First-principles data

formula, method, remark, thermodynamic threshold (T = 0 K) [eV]
dissociative attachment process e + MoOBr₃ → O + MoBr₃⁻ in the gas phase, CCSD(T)//ωB97X-D3(BJ), not checked against measurements; a large triples correction, 3.47
gas-phase dissociative ionization e⁻ + GaCl2(NMe2) → GaCl(NMe2)⁺ + Cl + 2 e⁻, PBE0-D3(BJ)//ωB97X-D3(BJ), not checked against measurements, 11.54